First-principles data

At the r²SCAN+rVV10 level, Au2CdF8 (No. 12) shows a lowest ω_opt(Γ) (< 0 if imaginary) of -32.25 cm^-1.

According to r²SCAN+D3(BJ), 1T-VTe2 (P-3m1) (remark: doubtful) has a lowest ω_opt(Γ) (< 0 if imaginary) of 77.66 cm^-1.

At the HSE06 hybrid DFT level, SnCuY (No. 186) (on the lattice of ZrCuSn) shows a lowest ω_opt(Γ) (< 0 if imaginary) of 123.2 cm^-1.

According to r2SCAN meta-GGA, o-hafnium(IV) oxide (No. 29) (-4.5% uniaxial strain along [001]) has a lowest ω_opt(Γ) (< 0 if imaginary) of 131.4 cm^-1, a directionally averaged lattice thermal conductivity κL at 300 K of 13.66 W m⁻¹ K⁻¹ and a directionally averaged lattice thermal conductivity at 300 K without isotope scattering of 13.71 W m⁻¹ K⁻¹. In the lab, unstrained HfO2 (monoclinic, P21/c) shows a thermal conductivity of 1.67 W/(m K) (311 K).